DFT results

[PBE] zinc-blende InSb (F4̄3m), +3% equibiaxial strain in (001): theoretical band gap E_g = 0.0 eV; vs lab value: unstrained InSb (cubic, F-43m): band gap = 0.18 eV (300 K)